amorphous indium gallium oxide with an atomic In:Ga ratio of 2:1, O atom (bonded to 1 In and 2 Ga; 2.52 Å from the defect) at an O vacancy with one H 2.6 Å away (charge -1; as H on metal; the missing O was bonded to 3 In and 1 Ga; the metals nearest to the vacant site are In at 1.7 Å, Ga at 2.2 Å, In at 2.2 Å, Ga at 2.5 Å and Ga at 3.5 Å) by LAK on r2SCAN geometries (remark: such values missed their lab check; a learned potential made the glass; metals trap two of the electrons, and in HSE06 such forms are almost never as stable as charge +1) → electric quadrupole coupling constant C_Q of the O-17 nucleus 6.32 MHz
amorphous InGaZnO_x (In/Ga/Zn molar ratio 1/4/1), O atom (bonded to 1 In and 2 Ga; 2.85 Å from the defect) at interstitial H (charge -1; as H on metal; nearest metals Ga at 1.6 Å, Ga at 2.1 Å, In at 3.1 Å, Ga at 3.3 Å and Ga at 3.4 Å) by r²SCAN (remark: such values missed their lab check; a learned potential made the glass; usually not the lowest form at this charge; includes a lasting rearrangement of the glass) → electric quadrupole coupling constant C_Q of the O-17 nucleus 5.30 MHz, η_Q 0.07
amorphous In-Ga-Zn oxide (In:Ga:Zn = 1:3:2), O atom (bonded to 3 Ga; 1.54 Å from the defect) at an O vacancy (charge +2; the missing O was bonded to 2 Ga; nearest metals Ga at 1.6 Å, Ga at 2.7 Å, Zn at 2.8 Å, Ga at 3.1 Å and In at 3.5 Å) by LAK on r2SCAN geometries (remark: such values missed their lab check; a learned potential made the glass; includes a lasting rearrangement of the glass) → electric quadrupole coupling constant C_Q of the O-17 nucleus 5.29 MHz
amorphous indium zinc oxide with an atomic In:Zn ratio of 5:1, O atom (of a hydroxyl; neighbours In at 2.17 Å (which has 5 O), In at 2.25 Å (6 O), In at 2.28 Å (6 O); H at 0.995 Å; 0.99 Å from the defect) at interstitial H (charge -1; as a hydroxyl; nearest metals In at 2.6 Å, In at 2.6 Å, In at 2.7 Å, Zn at 2.9 Å and In at 2.9 Å) by LAK on r2SCAN geometries (remark: such values missed their lab check; a learned potential made the glass; it may ionize in a larger cell; metals trap two of the electrons, and in HSE06 such forms are almost never as stable as charge +1; includes a lasting rearrangement of the glass) → electric quadrupole coupling constant C_Q of the O-17 nucleus -5.18 MHz, η_Q 0.65
amorphous gallium zinc oxide with an atomic Ga:Zn ratio of 1:1, O atom (bonded to 1 Ga and 3 Zn; 3.31 Å from the defect) at an O vacancy with one H 2.8 Å away (charge -1; as H on metal; the missing O was bonded to 2 Ga and 1 Zn; the metals nearest to the vacant site are Ga at 1.5 Å, Zn at 1.9 Å, Ga at 2.1 Å, Zn at 3.3 Å and Ga at 3.4 Å) by LAK on r2SCAN geometries (remark: such values missed their lab check; a learned potential made the glass; metals trap two of the electrons) → electric quadrupole coupling constant C_Q of the O-17 nucleus -3.08 MHz
amorphous In-Ga-Zn oxide (In:Ga:Zn = 2:3:1), O atom (bonded to 2 In and 2 Ga; 3.33 Å from the defect) at an O vacancy with one H 6.0 Å away (charge -1; as H on metal; the missing O was bonded to 1 In and 2 Ga; the metals nearest to the vacant site are In at 2.0 Å, Zn at 2.3 Å, Ga at 2.5 Å, Ga at 3.0 Å and In at 3.1 Å) by r²SCAN (remark: such values missed their lab check; a learned potential made the glass; it may ionize in a larger cell; metals trap two of the electrons, and in HSE06 such forms are almost never as stable as charge +1; the sign means little, as η is near 1) → electric quadrupole coupling constant C_Q of the O-17 nucleus -3.26 MHz, η_Q 0.92
amorphous gallium zinc oxide with an atomic Ga:Zn ratio of 5:1, O atom (bonded to 3 Ga at 1.86 to 1.95 Å), defect-free, melt-quenched sample 3 by HSE06 on r2SCAN geometries (remark: such values missed their lab check; a learned potential made the glass) → electric quadrupole coupling constant C_Q of the O-17 nucleus 6.14 MHz
amorphous InGaZnO_x (In/Ga/Zn molar ratio 3/2/1), O atom (bonded to 2 In, 1 Ga and 1 Zn; 3.47 Å from the defect) at an O vacancy holding one H (charge -1; as H on metal; the missing O was bonded to 2 In, 1 Ga and 1 Zn; nearest metals Ga at 1.9 Å, Zn at 2.1 Å, In at 2.2 Å, In at 2.4 Å and In at 3.6 Å) by r²SCAN (remark: such values missed their lab check; a learned potential made the glass; it may ionize in a larger cell; metals trap two of the electrons, and in HSE06 such forms are almost never as stable as charge +1) → electric quadrupole coupling constant C_Q of the O-17 nucleus 2.39 MHz, η_Q 0.33
amorphous In-Zn oxide (In:Zn = 1:1), O atom (bonded to 2 In and 2 Zn; 3.31 Å from the defect) at an O vacancy holding one H (charge +1; as H on metal; the missing O was bonded to 1 In and 2 Zn; nearest metals Zn at 1.8 Å, In at 2.1 Å, Zn at 2.4 Å, Zn at 3.4 Å and Zn at 3.5 Å) by LAK on r2SCAN geometries (remark: such values missed their lab check; a learned potential made the glass; the structure isn't a minimum in HSE06) → electric quadrupole coupling constant C_Q of the O-17 nucleus 1.61 MHz
amorphous indium zinc oxide with an atomic In:Zn ratio of 1:2, O atom (bonded to 2 In and 2 Zn; 3.36 Å from the defect) (the higher in coupling of 2 such) at an O vacancy (charge +2; the missing O was bonded to 2 In and 2 Zn; nearest metals Zn at 2.3 Å, Zn at 2.3 Å, In at 2.7 Å, In at 3.0 Å and Zn at 3.0 Å) by HSE06 on r2SCAN geometries (remark: such values missed their lab check; a learned potential made the glass) → electric quadrupole coupling constant C_Q of the O-17 nucleus 2.13 MHz
amorphous indium zinc oxide with an atomic In:Zn ratio of 1:3, O atom (bonded to 4 Zn; 3.86 Å from the defect) at an O vacancy holding one H (charge -1; as H on metal; the missing O was bonded to 1 In and 3 Zn; nearest metals Zn at 1.3 Å, In at 2.0 Å, Zn at 2.1 Å, Zn at 2.3 Å and Zn at 3.1 Å) by LAK on r2SCAN geometries (remark: such values missed their lab check; a learned potential made the glass; it may ionize in a larger cell; metals trap two of the electrons, and in HSE06 such forms are almost never as stable as charge +1) → electric quadrupole coupling constant C_Q of the O-17 nucleus 2.11 MHz
amorphous InGaZnO_x (In/Ga/Zn molar ratio 5/1/3), O atom (neighbours Ga at 1.81 Å (which has 3 O), Zn at 1.97 Å (4 O), In at 2.09 Å (6 O); 1.98 Å from the defect) at an O vacancy holding one H (charge -1; as H on metal; the missing O was bonded to 1 In, 1 Ga and 1 Zn; nearest metals Zn at 1.5 Å, In at 2.1 Å, Ga at 2.5 Å, Zn at 3.3 Å and Zn at 3.4 Å) by HSE06 on r2SCAN geometries (remark: such values missed their lab check; a learned potential made the glass; it may ionize in a larger cell; metals trap two of the electrons, and in HSE06 such forms are almost never as stable as charge +1) → electric quadrupole coupling constant C_Q of the O-17 nucleus 4.22 MHz, η_Q 0.46
amorphous Ga-Zn oxide (Ga:Zn = 2:1), O atom (bonded to 2 Ga; 1.44 Å from the defect) at interstitial H (charge +1; as a hydroxyl; nearest metals Ga at 2.2 Å, Ga at 2.4 Å, Ga at 2.6 Å, Ga at 3.1 Å and Zn at 3.3 Å) by HSE06 on r2SCAN geometries (remark: such values missed their lab check; a learned potential made the glass) → electric quadrupole coupling constant C_Q of the O-17 nucleus 5.54 MHz
amorphous In-Ga-Zn oxide (In:Ga:Zn = 3:1:1), O atom (bonded to 2 In and 1 Zn at 1.97 to 2.20 Å), defect-free, quenched sample 5 by r²SCAN (remark: such values missed their lab check; a learned potential made the glass) → electric quadrupole coupling constant C_Q of the O-17 nucleus -4.14 MHz, η_Q 0.81
amorphous indium zinc oxide with an atomic In:Zn ratio of 2:1, O atom (bonded to 1 In and 2 Zn; to 2 In and 2 Zn without the defect; 2.64 Å from the defect) at an O vacancy holding one H (charge +1; as H on metal; the missing O was bonded to 3 In and 1 Zn; nearest metals In at 2.1 Å, Zn at 2.4 Å, In at 2.6 Å, In at 2.7 Å and In at 3.0 Å) by r²SCAN (remark: such values missed their lab check; a learned potential made the glass; includes a lasting rearrangement of the glass) → electric quadrupole coupling constant C_Q of the O-17 nucleus 3.44 MHz, η_Q 0.21
amorphous InGaZnO_x (In/Ga/Zn molar ratio 5/1/6), O atom (bonded to 2 In and 2 Ga; 3.62 Å from the defect) at an O vacancy holding one H (charge +1; as H on metal; the missing O was bonded to 3 In; nearest metals In at 2.1 Å, In at 2.3 Å, In at 2.5 Å, Zn at 3.4 Å and In at 3.5 Å) by HSE06 on r2SCAN geometries (remark: such values missed their lab check; a learned potential made the glass) → electric quadrupole coupling constant C_Q of the O-17 nucleus 3.07 MHz
amorphous indium gallium oxide with an atomic In:Ga ratio of 3:1, O atom (bonded to 3 In and 1 Ga; 3.79 Å from the defect) at an O vacancy with one H 2.3 Å away (charge -1; as H on metal; the missing O was bonded to 3 In; the metals nearest to the vacant site are In at 1.3 Å, In at 2.0 Å, In at 2.5 Å, In at 3.7 Å and In at 3.8 Å) by HSE06 on r2SCAN geometries (remark: such values missed their lab check; a learned potential made the glass; the structure isn't a minimum in HSE06; it may ionize in a larger cell; metals trap two of the electrons, and in HSE06 such forms are almost never as stable as charge +1) → electric quadrupole coupling constant C_Q of the O-17 nucleus 2.85 MHz
amorphous gallium zinc oxide with an atomic Ga:Zn ratio of 1:2, O atom (bonded to 3 Ga; 3.09 Å from the defect) at interstitial H (charge -1; as H on metal; nearest metals Zn at 1.6 Å, Zn at 1.7 Å, Ga at 2.7 Å, Zn at 3.0 Å and Ga at 3.5 Å) by HSE06 on r2SCAN geometries (remark: such values missed their lab check; a learned potential made the glass; usually not the lowest form at this charge; includes a lasting rearrangement of the glass) → electric quadrupole coupling constant C_Q of the O-17 nucleus 6.15 MHz
Ga2O3 (amorphous), O atom (bonded to 3 Ga; 3.19 Å from the defect) at interstitial H (charge +1; as a hydroxyl; nearest metals Ga at 2.5 Å, Ga at 2.5 Å, Ga at 2.6 Å, Ga at 2.8 Å and Ga at 2.8 Å) by LAK on r2SCAN geometries (remark: such values missed their lab check; a learned potential made the glass) → electric quadrupole coupling constant C_Q of the O-17 nucleus 4.01 MHz
amorphous In-Zn oxide (In:Zn = 1:5), O atom (bonded to 4 Zn; 2.64 Å from the defect) at interstitial H (charge -1; as H on metal; nearest metals Zn at 1.7 Å, Zn at 1.7 Å, Zn at 2.1 Å, Zn at 2.6 Å and In at 3.1 Å) by r²SCAN (remark: such values missed their lab check; a learned potential made the glass; usually not the lowest form at this charge) → electric quadrupole coupling constant C_Q of the O-17 nucleus -1.32 MHz, η_Q 0.70
amorphous indium gallium oxide with an atomic In:Ga ratio of 1:5, O atom (bonded to 3 Ga; to 1 In and 3 Ga without the defect; 3.93 Å from the defect) at an O vacancy (charge 0; the missing O was bonded to 1 In and 2 Ga; nearest metals In at 1.4 Å, Ga at 1.5 Å, Ga at 2.5 Å, In at 3.4 Å and Ga at 3.6 Å) by r²SCAN (remark: such values missed their lab check; a learned potential made the glass) → electric quadrupole coupling constant C_Q of the O-17 nucleus 5.67 MHz, η_Q 0.16
amorphous In-Ga oxide (In:Ga = 1:1), O atom (bonded to 1 In and 2 Ga; 3.07 Å from the defect) at an O vacancy (charge +2; the missing O was bonded to 3 In and 1 Ga; nearest metals In at 2.0 Å, In at 2.1 Å, Ga at 2.3 Å, In at 2.5 Å and Ga at 3.3 Å) by HSE06 on r2SCAN geometries (remark: such values missed their lab check; a learned potential made the glass; the sign means little, as η is near 1) → electric quadrupole coupling constant C_Q of the O-17 nucleus 3.96 MHz
amorphous InGaZnO_x (In/Ga/Zn molar ratio 10/1/1), O atom (bonded to 3 In; 2.38 Å from the defect) at an O vacancy with one H 2.3 Å away (charge -1; as H on metal; the missing O was bonded to 3 In; the metals nearest to the vacant site are In at 1.5 Å, In at 1.9 Å, In at 2.3 Å, In at 3.1 Å and In at 3.5 Å) by HSE06 on r2SCAN geometries (remark: such values missed their lab check; a learned potential made the glass; it may ionize in a larger cell; metals trap two of the electrons, and in HSE06 such forms are almost never as stable as charge +1) → electric quadrupole coupling constant C_Q of the O-17 nucleus 5.68 MHz
amorphous InGaZnO_x (In/Ga/Zn molar ratio 2/1/3), O atom (bonded to 1 In, 1 Ga and 2 Zn; 2.44 Å from the defect) at an O vacancy holding two H (charge 0; as two H on metals; the missing O was bonded to 3 In and 1 Zn; nearest metals In at 2.0 Å, In at 2.1 Å, Zn at 2.5 Å, In at 2.6 Å and Zn at 3.2 Å) by LAK on r2SCAN geometries (remark: such values missed their lab check; a learned potential made the glass) → electric quadrupole coupling constant C_Q of the O-17 nucleus 1.67 MHz
amorphous In-Ga-Zn oxide (In:Ga:Zn = 1:3:6), O atom (bonded to 2 Ga and 1 Zn; 2.42 Å from the defect) at interstitial H (charge -1; as H on metal; nearest metals Ga at 1.6 Å, Ga at 2.0 Å, Ga at 2.9 Å, In at 3.0 Å and Zn at 3.3 Å) by r²SCAN (remark: such values missed their lab check; a learned potential made the glass; usually not the lowest form at this charge) → electric quadrupole coupling constant C_Q of the O-17 nucleus 5.68 MHz, η_Q 0.30
amorphous InGaZnO_x (In/Ga/Zn molar ratio 2/1/2), O atom (bonded to 2 In and 2 Zn; 2.66 Å from the defect) at an O vacancy holding one H (charge +1; as H on metal; the missing O was bonded to 2 In and 1 Zn; nearest metals In at 2.1 Å, Zn at 2.5 Å, Zn at 2.6 Å, In at 2.7 Å and Zn at 3.2 Å) by LAK on r2SCAN geometries (remark: such values missed their lab check; a learned potential made the glass) → electric quadrupole coupling constant C_Q of the O-17 nucleus 2.58 MHz
low-density a-InGaZnO4 model with ρ = 4.75 g·cm⁻³, O atom (bonded to 1 In, 1 Ga and 2 Zn; 3.11 Å from the defect) at an O vacancy (charge +2; the missing O was bonded to 1 In, 1 Ga and 2 Zn; nearest metals Zn at 1.9 Å, Ga at 2.2 Å, In at 2.6 Å, Zn at 2.7 Å and Zn at 3.0 Å) by HSE06 on r2SCAN geometries (remark: such values missed their lab check; a learned potential made the glass; includes a lasting rearrangement of the glass) → electric quadrupole coupling constant C_Q of the O-17 nucleus 4.02 MHz
amorphous gallium zinc oxide with an atomic Ga:Zn ratio of 1:5, O atom (bonded to 4 Zn; 3.18 Å from the defect) at an O vacancy (charge 0; the missing O was bonded to 1 Ga and 2 Zn; nearest metals Zn at 1.6 Å, Zn at 1.6 Å, Ga at 2.4 Å, Zn at 2.7 Å and Zn at 2.8 Å) by r²SCAN (remark: such values missed their lab check; a learned potential made the glass; the sign means little, as η is near 1) → electric quadrupole coupling constant C_Q of the O-17 nucleus 2.47 MHz, η_Q 0.92